Computed values

[rev-vdW-DF2] SiH [P-3m1], isolated sheet, 1 layer thick: E_f = 0.10 eV per atom
[DFT-LDA] AlBSb2 [P-4m2], B-site Ge, on 1 of 8 sublattice sites (remark: doubtful: it includes the strain energy of another functional's geometry): substitution energy E_sub = -0.64 eV
[GGA-PBE] GaAu2Li4As [Cm]: DOS within ~0.4 eV of E_F = 0.232 states/eV per atom
[r2SCAN+D3(BJ)] gallium monosulfide [P6_3mc], isolated sheet, 2-layer stack: cleavage energy = 0.27 J m-2
[GGA-PBEsol] C15 CaIr2 [Fd-3m], neutral Ca vacancy, 24-atom cell, Ca-rich: formation energy = 3.94 eV
[r²SCAN] NiCuS2 [P3m1], Ni-site Zn (site 3 of 3), on 1 of 9 sublattice sites (remark: doubtful: it includes the strain energy of another functional's geometry): substitution energy E_sub = -0.42 eV
[GGA-PBEsol] rock-salt PbSe [Fm-3m], (110) surface, 6.5 Å film: average nearest-neighbor distance = 2.970 Å, geometric slab thickness excluding atomic radii = 4.125 Å, shortest interatomic contact = 2.956 Å
[MACE-MPA-0 (machine-learned potential)] ordered AlAs0.5P0.5 [Pmc2_1]: atomic volume = 22.1 Å³/atom